We ran r2SCAN-L on CoPd in R-3m (at 9 GPa) and found that its DOS near EF (about ±0.2 eV) is 1.036 states/eV per atom, its mean Fermi speed is 3.677 10⁵ m/s, its near-EF spin polarization is -74.86 % and its maximum local spin moment is 1.917 μB. When CoPd (phase not stated) at ambient pressure is measured, the ordered moment is 1.97 μB (for Co, neutron diffraction).
We ran GFN1-xTB (tight binding) on InB6As7 in R3 (remark: without LO-TO splitting) and found that its top zone-centre optical mode is 671 cm^-1.
When MnFeCoNi9 in P4mm is calculated with PET-OMat-S (machine-learned potential), the formation energy from the elements is -0.07 eV per atom.
We ran HSE06 on InSbTe2 in R3m and found that its theoretical E_gap is 0.00 eV.